Calculated properties

Formula, Symmetry, System, Functional, Remark, E_vac − EF [eV]
HfZrMo, "I4mm, tetragonal", "(100)-oriented surface, 6.7 Å thick", HSEsol, "doubtful: the cells may differ in a second way, such as a distortion that only some of them made, so their differences needn't come from the stated change", 3.37
IrCo2Pt, "R-3m, rhombohedral", "(11-20)-oriented surface, 5.3 Å thick", PBEsol+SOC, -, 4.94
HfNbSn, "I4/mmm, tetragonal", "(001)-oriented surface, 15.2 Å thick", r²SCAN+rVV10, -, 3.80
AgCuSn, F-43m, "(110) surface, 6.4 Å film", PBEsol, doubtful, 4.46
Sc5Al3, "I4/mmm, tetragonal", "(100)-oriented surface, 4.3 Å thick", r²SCAN+rVV10, -, 3.23
Mg3La3Pd2In, P-62m, "(10-10) surface, 19.6 Å film", HSE06, -, 2.80
Ru2CoNi3, P3m1, "(11-20) surface, 7.8 Å film", PBEsol, -, 4.56
YZnNiGe2, "I-4m2, tetragonal", "(100)-oriented surface, 4.0 Å thick", PBEsol, -, 4.11
TaRh2Ga, "P4/mmm, tetragonal", "(110)-oriented surface, 8.1 Å thick", LDA, -, 4.81
LaCoGe2, Cmcm, "(001) surface, 12.6 Å film", r²SCAN+rVV10, -, 3.89
RhNiCuGa, "F-43m, cubic", "(110)-oriented surface, 6.1 Å thick", PBEsol, -, 4.97
Y2ScTe2, P4/mbm, "(101) surface, 12.4 Å film", HSE06, -, 3.24